Calculated properties

PET-OMat-S (machine-learned potential) predicts that FeGa3Rh2 (space group P4/mmm) has an elastic tensor component C44 of 76.82 GPa, a νH of 0.308, a speed of sound (longitudinal, polycrystalline) of 5.361 km/s, an isotropic aggregate VS of 2.825 km/s and a ΘD (elastic) of 396.8 K.
PET-MAD-S 1.6 (machine-learned potential) gives GaHfSc (space group P4/nmm) an elastic tensor component C44 of 20.13 GPa, a νH of 0.323, a speed of sound (longitudinal, polycrystalline) of 3.895 km/s, an isotropic aggregate VS of 1.992 km/s and a ΘD (elastic) of 240.2 K.
PET-OMat-S (machine-learned potential) predicts that IrS2Ti6 (space group P-62m) has an elastic tensor component C44 of 65.23 GPa, a νH of 0.319, a speed of sound (longitudinal, polycrystalline) of 5.831 km/s, an isotropic aggregate VS of 3.009 km/s and a ΘD (elastic) of 403.7 K.
EAM (force field) gives FeNi2Pt (space group P4/mmm) an elastic tensor component C44 of 97.80 GPa, a νH of 0.365, a speed of sound (longitudinal, polycrystalline) of 4.507 km/s, an isotropic aggregate VS of 2.080 km/s and a ΘD (elastic) of 308.3 K.
EAM (force field) gives Ni2AgAl3 (space group P3m1) (remark: doubtful: it relaxed to a cell whose proportions differ from the given one's by over 8%) an elastic tensor component C44 of 33.68 GPa, a νH of 0.339, a speed of sound (longitudinal, polycrystalline) of 5.219 km/s, an isotropic aggregate VS of 2.575 km/s and a ΘD (elastic) of 348.8 K.
PET-MAD-S 1.6 (machine-learned potential) predicts that Cd2Zn2Se3Te (space group P3m1) has an elastic tensor component C44 of 15.66 GPa, a νH of 0.329, a speed of sound (longitudinal, polycrystalline) of 3.667 km/s, an isotropic aggregate VS of 1.850 km/s and a ΘD (elastic) of 205.4 K.
SevenNet-0 (machine-learned potential) predicts that LuMg2O6Sb (space group R3) has an elastic tensor component C44 of 81.64 GPa, a νH of 0.281, a speed of sound (longitudinal, polycrystalline) of 6.372 km/s, an isotropic aggregate VS of 3.517 km/s and a ΘD (elastic) of 512.4 K.
PET-OMAD-S (machine-learned potential) gives Ge2MoZr2 (space group P4/mbm) an elastic tensor component C44 of 110.7 GPa, a νH of 0.241, a speed of sound (longitudinal, polycrystalline) of 5.924 km/s, an isotropic aggregate VS of 3.461 km/s and a ΘD (elastic) of 441.4 K.
HSE06 predicts that As4CaLaMn4 (space group P4/mmm) has an elastic tensor component C44 of -15.55 GPa and a max. atomic spin moment ms of 4.415 μB.
GFN1-xTB (tight binding) gives In6NP4As (space group P3m1) an elastic tensor component C44 of 14.31 GPa, a νH of 0.353, an empirically estimated Vickers hardness of 3.126 GPa, a speed of sound (longitudinal, polycrystalline) of 4.293 km/s, an isotropic aggregate VS of 2.047 km/s and a ΘD (elastic) of 233.6 K.
BEEF-vdW gives AlNNb (space group P4/nmm) (remark: doubtful: the cell is unstable against strain in DFT) an elastic tensor component C44 of 120.2 GPa, a νH of 0.263, a speed of sound (longitudinal, polycrystalline) of 7.039 km/s, an isotropic aggregate VS of 3.990 km/s and a ΘD (elastic) of 570.1 K.
SevenNet-0 (machine-learned potential) predicts that Al2Ga4InN7 (space group R3m) has an elastic tensor component C44 of 70.37 GPa, a νH of 0.297, an empirically estimated Vickers hardness of 12.60 GPa, a speed of sound (longitudinal, polycrystalline) of 7.327 km/s, an isotropic aggregate VS of 3.935 km/s and a ΘD (elastic) of 571.2 K.